Simulation summary

UCuSb (space group P63/mmc) | DFT (r2SCAN) | total magnetic moment per atom: 1.04 μB/atom
LaBiAl2O6 (space group P-3m1), on the lattice of LaYAl2O6 | TASK | theoretical minimum direct energy gap: 3.961 eV
BeMg2Te2Se (space group Cm) | DFT-PBEsol | softest optical mode frequency at q = 0 (negative if unstable): 32.17 1/cm | mean high-frequency relative permittivity: 6.077 | static refractive index n(0) averaged over directions: 2.465
triclinic Fr-Cu-Ag-Bi compound Fr3CuAg2Bi2 (space group P-1), P-1-ordered, unlike-pair fraction 33% | DFT-PBEsol | ρ_calc: 7.564 g/cc | average nearest-neighbor distance: 3.144 Å | unit cell dimension a: 6.680 Å | b lattice parameter: 6.690 Å | lattice parameter c: 15.84 Å
Cu4AlInS6 (space group Cm), +1% uniaxial strain along [001] | hybrid DFT (HSE06) | electronic DOS in a window of about ±0.4 eV centered on the Fermi energy: 0.409 states/eV per atom | E_strained − E_unstrained: 0.401 meV/atom | uniaxial stress (tension positive): 0.708 GPa
CoPt2Pd5 (space group I4/mmm), spins ferromagnetic | DFT (LDA) | electronic DOS in a window of about ±0.4 eV centered on the Fermi energy: 1.511 states/eV per atom | spin polarization around the Fermi energy: -30.81 % | maximum spin magnetic moment on a single atom: 2.088 μB
orthorhombic Sc-Co-Zn compound ScCoZn (space group Imma), ε_biax = +2% in the (100) plane | DFT-PBEsol | electronic DOS in a window of about ±0.2 eV centered on the Fermi energy: 0.675 states/eV per atom | E_strained − E_unstrained: 7.234 meV/atom | direction-averaged in-plane stress σip (positive for tension): 4.059 GPa
tetragonal Ca-Ga compound Ca3Ga (space group P4/mmm) | DFT (LDA) | heat of formation: -0.26 eV/atom
BaYFe2O5 (space group P4/mmm) | DFT (r2SCAN) (remark: doubtful) | heat of formation: -2.56 eV/atom
orthorhombic Lu2ZnGe2 (lutetium zinc germanide) (space group Immm) | hybrid DFT (HSE06) | electronic DOS in a window of about ±0.2 eV centered on the Fermi energy: 0.506 states/eV per atom | G_Hill: 50.83 GPa | E_Hill: 126.7 GPa | Poisson's ratio (Voigt–Reuss–Hill average): 0.246 | polycrystalline longitudinal elastic wave velocity vl: 4.053 km s⁻¹ | vt (polycrystal): 2.351 km s⁻¹
cubic Na-Ba-Zn-Bi compound NaBaZnBi (space group F-43m) | TASK | hole conductivity effective mass (directional harmonic mean): 0.401 m₀
tetragonal SnMg2SiN4 (space group I-4) | PBEsol+D3(BJ) (remark: doubtful: it includes the strain energy of another functional's geometry) | E − E(I-42m ordering): -23.99 meV/atom
Mg8SSe7 (space group P3m1), -4.5% biaxial strain in the (0001) plane | hybrid DFT (HSE06) | V/N: 24.4 Å^3/atom
rhombohedral Ga3Al5N4As4 (space group R3m) | DFT (r2SCAN) | V/N: 16.2 Å^3/atom
tetragonal Zr-Ni-Au compound Zr5Ni2Au (space group P-4m2) | EAM (force field) (remark: without LO-TO splitting) | highest phonon wavenumber at q = 0 (without LO–TO splitting): 324 1/cm
cubic CoLiC4O4 (space group P-43m), at a pressure of 8 GPa | DFT (r2SCAN) | V/N: 14.8 Å^3/atom